Computed values

Formula	Symmetry	System	Method	Remark	Number of unpaired electrons in the +1 charge state	Number of unpaired electrons in the 0 charge state	Number of unpaired electrons in the -1 charge state	Number of unpaired electrons in the -3 charge state
Ba$_{3}$As$_{14}$	P2$_{1}$/c	missing As atom, site 4e at 0.34 0.72 0.72	r²SCAN+rVV10 with HSE06 band edges	further charges may be stable	0.00	1	0.00	0.00